Calculated properties

HSE06 on r2SCAN geometries predicts that an In atom (bonded to 6 O and 1 H; to 6 O without the defect; 2.01 Å from the defect) at interstitial H (charge -1; as H on metal; nearest metals Zn at 1.9 Å, In at 2.0 Å, Zn at 2.1 Å, Zn at 2.8 Å and In at 3.3 Å) in indium zinc oxide (amorphous, 2 In per 1 Zn) (remark: such values missed their lab check, which had only other elements; a learned potential made the glass; usually not the lowest form at this charge; the sign means little, as η is near 1) has a C_Q (e²qQ/h) of ¹¹⁵In of -112 MHz.
HSE06 on r2SCAN geometries gives an In atom (with a share of the trapped electrons; neighbours O at 2.13, 2.22, 2.25 and 2.27 Å; nearest metal In at 3.02 Å; 1.81 Å from the defect) at an O vacancy (charge 0; the missing O was bonded to 3 In; nearest metals In at 1.8 Å, In at 1.9 Å, In at 2.2 Å, Zn at 3.4 Å and Zn at 3.5 Å) in indium zinc oxide (amorphous, 5 In per 1 Zn) (remark: such values missed their lab check, which had only other elements; a learned potential made the glass; it may ionize in a larger cell; includes a lasting rearrangement of the glass) a C_Q (e²qQ/h) of ¹¹⁵In of -162 MHz and a η_Q of 0.29.
LAK on r2SCAN geometries gives an In atom (bonded to 6 O; 3.93 Å from the defect) at an O vacancy holding one H (charge -1; as H on metal; the missing O was bonded to 2 In and 2 Zn; nearest metals Zn at 1.9 Å, In at 2.2 Å, In at 2.3 Å, Zn at 2.3 Å and Zn at 3.0 Å) in In-Ga-Zn oxide (amorphous, 3:1:1 metal atomic ratio) (remark: such values missed their lab check, which had only other elements; a learned potential made the glass; it may ionize in a larger cell; metals trap two of the electrons, and in HSE06 such forms are almost never as stable as charge +1; the sign means little, as η is near 1) a C_Q (e²qQ/h) of ¹¹⁵In of 138 MHz.
HSE06 on r2SCAN geometries gives an In atom (with a share of the trapped electrons; neighbours O at 2.07, 2.12, 2.14 and 2.16 Å; nearest metal In at 3.02 Å; 1.91 Å from the defect) at an O vacancy (charge 0; the missing O was bonded to 2 In and 2 Zn; nearest metals In at 1.8 Å, In at 1.9 Å, Zn at 2.0 Å, Zn at 2.6 Å and Ga at 3.7 Å) in In-Ga-Zn oxide (amorphous, 5:1:6 metal atomic ratio) (remark: such values missed their lab check, which had only other elements; a learned potential made the glass) a C_Q (e²qQ/h) of ¹¹⁵In of 93 MHz and a η_Q of 0.77.
HSE06 on r2SCAN geometries gives an In atom (with a share of the trapped electrons; neighbours O at 2.23, 2.27, 2.32, 2.35 and 2.39 Å; nearest metal In at 2.86 Å; 1.78 Å from the defect) at an O vacancy with one H 3.2 Å away (charge -1; as H on metal; the missing O was bonded to 4 In; the metals nearest to the vacant site are In at 1.8 Å, In at 1.8 Å, In at 2.4 Å, In at 3.8 Å and In at 3.8 Å) in indium gallium oxide (amorphous, 3 In per 1 Ga) (remark: such values missed their lab check, which had only other elements; a learned potential made the glass; metals trap two of the electrons, and in HSE06 such forms are almost never as stable as charge +1) a C_Q (e²qQ/h) of ¹¹⁵In of -166 MHz and a η_Q of 0.74.
LAK on r2SCAN geometries gives an In atom (bonded to 6 O; 3.85 Å from the defect) at an O vacancy holding one H (charge +1; as H on metal; the missing O was bonded to 4 In; nearest metals In at 2.2 Å, In at 2.2 Å, In at 2.5 Å, In at 2.6 Å and Ga at 3.6 Å) in indium gallium oxide (amorphous, 2 In per 1 Ga) (remark: such values missed their lab check, which had only other elements; a learned potential made the glass) a C_Q (e²qQ/h) of ¹¹⁵In of -95 MHz.
HSE06 on r2SCAN geometries predicts that an In atom (bonded to 7 O; to 6 O without the defect; 3.60 Å from the defect) at interstitial H (charge -1; as a hydroxyl; nearest metals In at 2.4 Å, Ga at 2.6 Å, In at 2.8 Å, Ga at 3.1 Å and Ga at 3.3 Å) in indium gallium oxide (amorphous, 1 In per 1 Ga) (remark: such values missed their lab check, which had only other elements; a learned potential made the glass; metals trap two of the electrons, and in HSE06 such forms are almost never as stable as charge +1) has a C_Q (e²qQ/h) of ¹¹⁵In of 207 MHz.
HSE06 on r2SCAN geometries gives an In atom (bonded to 6 O; 2.60 Å from the defect) at interstitial H (charge -1; as a hydroxyl; nearest metals In at 2.6 Å, Zn at 2.6 Å, In at 2.7 Å, Ga at 2.8 Å and Ga at 3.0 Å) in In-Ga-Zn oxide (amorphous, 3:2:1 metal atomic ratio) (remark: such values missed their lab check, which had only other elements; a learned potential made the glass; it may ionize in a larger cell; metals trap two of the electrons, and in HSE06 such forms are almost never as stable as charge +1) a C_Q (e²qQ/h) of ¹¹⁵In of 204 MHz.
HSE06 on r2SCAN geometries predicts that an In atom (bonded to 6 O; 3.64 Å from the defect) at an O vacancy holding two H (charge +2; as one H on metal and a hydroxyl; the missing O was bonded to 3 In; nearest metals In at 2.2 Å, In at 2.3 Å, In at 2.4 Å, In at 3.2 Å and In at 3.2 Å) in amorphous In2O3 (remark: such values missed their lab check, which had only other elements; a learned potential made the glass) has a C_Q (e²qQ/h) of ¹¹⁵In of -216 MHz.
HSE06 on r2SCAN geometries gives an In atom (bonded to 5 O; 2.65 Å from the defect) at interstitial H (charge +1; as a hydroxyl; nearest metals Ga at 2.4 Å, Ga at 2.5 Å, In at 2.7 Å, Ga at 2.9 Å and Ga at 3.0 Å) in In-Ga-Zn oxide (amorphous, 2:3:1 metal atomic ratio) (remark: such values missed their lab check, which had only other elements; a learned potential made the glass) a C_Q (e²qQ/h) of ¹¹⁵In of 269 MHz.
r2SCAN with semicore states gives an In atom (bonded to 5 O at 2.12 to 2.18 Å) in In-Ga-Zn oxide (amorphous, 10:1:1 metal atomic ratio) (quenched structure 6, no defects) (remark: such values missed their lab check, which had only other elements; a learned potential made the glass) a C_Q (e²qQ/h) of ¹¹⁵In of 339 MHz.
HSE06 on r2SCAN geometries gives an In atom (bonded to 6 O; 3.43 Å from the defect) at interstitial H (charge -1; as H on metal; nearest metals In at 1.9 Å, Ga at 1.9 Å, Zn at 2.6 Å, Ga at 2.8 Å and Zn at 3.1 Å) in In-Ga-Zn oxide (amorphous, 1:4:1 metal atomic ratio) (remark: such values missed their lab check, which had only other elements; a learned potential made the glass; usually not the lowest form at this charge; includes a lasting rearrangement of the glass) a C_Q (e²qQ/h) of ¹¹⁵In of 99 MHz.
r²SCAN gives an In atom (bonded to 5 O; 3.71 Å from the defect) at an O vacancy (charge +2; the missing O was bonded to 1 In and 3 Zn; nearest metals In at 1.9 Å, Zn at 2.2 Å, Zn at 2.6 Å, Zn at 3.0 Å and Zn at 3.3 Å) in indium zinc oxide (amorphous, 1 In per 1 Zn) (remark: such values missed their lab check, which had only other elements; a learned potential made the glass; includes a lasting rearrangement of the glass) a C_Q (e²qQ/h) of ¹¹⁵In of 143 MHz and a η_Q of 0.14.
LAK on r2SCAN geometries predicts that an In atom (bonded to 6 O; 3.22 Å from the defect) at interstitial H (charge -1; as a hydroxyl; nearest metals In at 2.4 Å, In at 2.6 Å, Zn at 2.6 Å, Zn at 2.8 Å and Ga at 2.9 Å) in amorphous InGaZnO₄ quenched at 270 K/ps (remark: such values missed their lab check, which had only other elements; a learned potential made the glass; it may ionize in a larger cell; metals trap two of the electrons, and in HSE06 such forms are almost never as stable as charge +1; includes a lasting rearrangement of the glass) has a C_Q (e²qQ/h) of ¹¹⁵In of 274 MHz.